r2SCAN predicts that an additional H atom in a-Ru37Ta37N26 (average over structural realizations, fractional occupancy 0.5 at the lowest-energy site, at equilibrium in an ideal H2 atmosphere) (remark: not checked against measurements; a learned potential made the glass) has a log₁₀(P_gas/1 bar) at T = 25 °C of -3.0, a log₁₀(P_gas/1 bar) at T = 100 °C of -1.1 and a log₁₀(P_gas/1 bar) at T = 400 °C of 2.5. PBEsol on rescaled r²SCAN geometries gives an additional S atom in a-Ta36Si14N50 (mean of cells, lowest-energy site at occupancy 0.5, equilibrated with ideal spin-triplet S2 gas) (remark: not checked against measurements; a most stable site has a host atom moved to another place, and a lower one may have been missed; a cell of the glass isn't fully settled; a learned potential made the glass) a log₁₀(P_gas/1 bar) at T = 25 °C of -57.1, a log₁₀(P_gas/1 bar) at T = 100 °C of -43.6 and a log₁₀(P_gas/1 bar) at T = 400 °C of -19.7. PBEsol on rescaled r²SCAN geometries predicts that an extra N atom in amorphous Ti35Al15N50 (mean over cells, most stable site half filled in equilibrium with ideal N2 gas) (remark: not checked against measurements; a learned potential made the glass) has a log₁₀(P_gas/1 bar) at T = 25 °C of -60.1, a log₁₀(P_gas/1 bar) at T = 100 °C of -46.2 and a log₁₀(P_gas/1 bar) at T = 400 °C of -21.7. RPBE on rescaled r²SCAN geometries gives an additional H atom in a-Ru70Ta30 (average over structural realizations, fractional occupancy 0.5 at the lowest-energy site, at equilibrium in an ideal H2 atmosphere) (remark: the same calculation in r2SCAN missed its lab check on diffusion barriers; a learned potential made the glass) a log₁₀(P_gas/1 bar) at T = 25 °C of 4.3, a log₁₀(P_gas/1 bar) at T = 100 °C of 4.7 and a log₁₀(P_gas/1 bar) at T = 400 °C of 5.5.